DFT results

crystal & space group & system & theory & remark & result \\
\hline
Al1 Co1 & Pm$\bar{3}$m, No. 221 & freestanding [111]-oriented nanowire, 0.84 nm in diameter,, 24 atoms per repeat, as Al12Co12 & r2SCAN on rescaled PBEsol geometries & this method missed its lab check on elements' work functions & electron work function 4.58 eV \\
Si1 Ti1 & Pnma, No. 62 & substrate-free layer, 0.65 nm thick, parallel to the (100) plane, 8 atomic layers, both faces Ti-terminated and cut 0.86 Å above the next Si layer & RPBE on rescaled r2SCAN geometries & this method missed its lab check on elements' work functions & electron work function 2.88 eV \\
WC & P-6m2 & free-standing 0.6 nm diameter [2-1-10] nanowire, 8 atoms per repeat, as W4C4 & PBEsol on rescaled r2SCAN geometries & this method missed its lab check on elements' work functions & electron work function 4.76 eV \\
an adlayer of atomic F on Si-terminated Mo5Si3(110) & - & 1.01 nm² cell & rev-vdW-DF2 & - & surface work function at 1.0 adsorbates/nm² 5.19 eV; adsorbate Bader charge, averaged over the adlayer, at 1.0 adsorbates/nm² -0.87 e; surface work function at 4.0 adsorbates/nm² 5.86 eV; adsorbate Bader charge, averaged over the adlayer, at 4.0 adsorbates/nm² -0.81 e; surface work function at 6.0 adsorbates/nm² 6.14 eV; adsorbate Bader charge, averaged over the adlayer, at 6.0 adsorbates/nm² -0.79 e \\
Mo & Im$\bar{3}$m, No. 229 & substrate-free layer, 1.12 nm thick, parallel to the (110) plane, 5 atomic layers, with 7.1 F atoms/nm² adsorbed in an ordered layer on the top face & RPBE on rescaled r2SCAN geometries & this method missed its lab check on elements' work functions & mean work function φ (upper and lower surfaces) 4.70 eV \\
Al(CH$_3$)(ads) on Cu(111) & - & 0.9 nm² cell & rev-vdW-DF2 & lies above a mixture of thinner and denser layers in rev-vdW-DF2 & surface work function at 3.3 adsorbates/nm² 4.28 eV; adsorbate Bader charge, averaged over the adlayer, at 3.3 adsorbates/nm² 0.96 e; surface work function at 11.1 adsorbates/nm² 4.17 eV; adsorbate Bader charge, averaged over the adlayer, at 11.1 adsorbates/nm² 0.54 e \\
Ir & Fm$\bar{3}$m, No. 225 & substrate-free layer, 0.67 nm thick, parallel to the (111) plane, 3 atomic layers, with 7.8 F atoms/nm² adsorbed in an ordered layer on the top face & r2SCAN meta-GGA & this method missed its lab check on elements' work functions & mean work function φ (upper and lower surfaces) 6.41 eV \\
N1 Ti1 & Fm$\bar{3}$m, No. 225 & substrate-free layer, 0.64 nm thick, parallel to the (100) plane, 3 atomic layers, with 5.6 H atoms/nm² adsorbed in an ordered layer on the top face & PBEsol on rescaled r2SCAN geometries & this method missed its lab check on elements' work functions & mean work function φ (upper and lower surfaces) 4.18 eV \\
one Ag atom on freestanding graphene containing a 55-77 Stone-Wales defect & - & where it lands, in a periodic sheet of 72 atoms & r2SCAN+rVV10 & the atom heals the defect & work function on the side with the atom 4.27 eV \\
Al1 Rh1 & Pm$\bar{3}$m, No. 221 & substrate-free layer, 0.42 nm thick, parallel to the (110) plane, 2 atomic layers & PBEsol on rescaled r2SCAN geometries & this method missed its lab check on elements' work functions & electron work function 4.87 eV \\
Mo1 Si2 & I4/mmm, No. 139 & substrate-free layer, 0.59 nm thick, parallel to the (101) plane, 6 atomic layers, both faces Si-terminated and cut 0.99 Å above the next Mo layer, with 7.4 Cl atoms/nm² adsorbed in an ordered layer on the top face & RPBE on rescaled r2SCAN geometries & this method missed its lab check on elements' work functions & mean work function φ (upper and lower surfaces) 4.62 eV \\
Al1 Ni1 & Pm$\bar{3}$m, No. 221 & freestanding [100]-oriented nanowire, 0.91 nm in diameter,, 16 atoms per repeat, as Al8Ni8 & RPBE on rescaled r2SCAN geometries & this method missed its lab check on elements' work functions & electron work function 4.35 eV \\
Co & P6$_3$/mmc, No. 194 & substrate-free layer, 0.79 nm thick, parallel to the (0001) plane, 4 atomic layers & RPBE on rescaled PBEsol geometries & this method missed its lab check on elements' work functions & electron work function 4.72 eV \\
Al & Fm$\bar{3}$m, No. 225 & substrate-free layer, 1.15 nm thick, parallel to the (111) plane, 5 atomic layers, with 7.3 O atoms/nm² adsorbed in an ordered layer on the top face & RPBE on rescaled r2SCAN geometries & this method missed its lab check on elements' work functions & mean work function φ (upper and lower surfaces) 4.11 eV \\
one In atom on free-standing monolayer 1H-TaS2 with two S vacancies, one in each face and as close as they can be & - & where it lands, in a periodic sheet of 46 atoms & rev-vdW-DF2 & - & work function on the side with the atom 5.59 eV \\
Mo/1T-TiS$_2$ monolayer with one upper-face S monovacancy (one Mo atom, no substrate) & - & where it lands from above, in a periodic sheet of 47 atoms & r2SCAN+rVV10 & - & work function on the side with the atom 5.40 eV \\
TaN & P-6m2 & free-standing 0.43 nm diameter [2-1-10] nanowire, 4 atoms per repeat, as Ta2N2 & PBEsol on rescaled r2SCAN geometries & this method missed its lab check on elements' work functions & electron work function 4.18 eV \\
pseudomorphic Ni on monolayer h-BN & - & 1 monolayer & r2SCAN+rVV10 & - & E$_{vac}$ − E$_F$ 4.59 eV; d$_{min}$(first layer–N_sub) 2.94 Å; Bader partial charge per atom in the first layer 0.01 e; unsigned Hirshfeld spin moment per atom in the outermost layer 0.95 μB; d-band center of the top layer relative to the Fermi level -1.84 eV \\
CH-covered Si-terminated HfSi(210) surface (cell axes b < c < a) & - & 1.07 nm² cell & rev-vdW-DF2 & - & surface work function at 7.5 adsorbates/nm² 4.18 eV; adsorbate Bader charge, averaged over the adlayer, at 7.5 adsorbates/nm² -1.56 e; surface work function at 8.4 adsorbates/nm² 4.14 eV; adsorbate Bader charge, averaged over the adlayer, at 8.4 adsorbates/nm² -1.57 e; surface work function at 9.4 adsorbates/nm² 4.11 eV; adsorbate Bader charge, averaged over the adlayer, at 9.4 adsorbates/nm² -1.60 e \\
CoSi2 & Fm-3m & free-standing 1.13 nm thick (110) film, 6 atomic layers, with 5 O atoms/nm² adsorbed in an ordered layer on the top face & RPBE on rescaled r2SCAN geometries & this method missed its lab check on elements' work functions & mean work function φ (upper and lower surfaces) 5.02 eV \\
Al1 Ti1 & P4/mmm, No. 123 & substrate-free layer, 0.61 nm thick, parallel to the (001) plane, indices of the four-atom cell, 3 atomic layers, both faces Al-terminated & PBEsol on rescaled r2SCAN geometries & this method missed its lab check on elements' work functions & electron work function 4.07 eV \\
an adlayer of atomic N on Ru(10-15) & - & 1.35 nm² cell & rev-vdW-DF2 & the surface itself rearranges; lies above a mixture of thinner and denser layers in rev-vdW-DF2 & surface work function at 17.7 adsorbates/nm² 6.17 eV; adsorbate Bader charge, averaged over the adlayer, at 17.7 adsorbates/nm² -0.80 e \\
an adlayer of iPr-amd on Si-terminated NiSi2(111) & - & 1.54 nm² cell, iPr-amd: N,N'-diisopropylacetamidinate & rev-vdW-DF2 & - & surface work function at 0.7 adsorbates/nm² 3.63 eV; adsorbate Bader charge, averaged over the adlayer, at 0.7 adsorbates/nm² -0.87 e; surface work function at 1.3 adsorbates/nm² 3.01 eV; adsorbate Bader charge, averaged over the adlayer, at 1.3 adsorbates/nm² -0.92 e; surface work function at 2.0 adsorbates/nm² 2.57 eV; adsorbate Bader charge, averaged over the adlayer, at 2.0 adsorbates/nm² -0.93 e \\
RhSi & P213 & free-standing 0.59 nm diameter [110] nanowire, 14 atoms per repeat, as Rh7Si7 & r2SCAN meta-GGA & this method missed its lab check on elements' work functions & electron work function 4.53 eV \\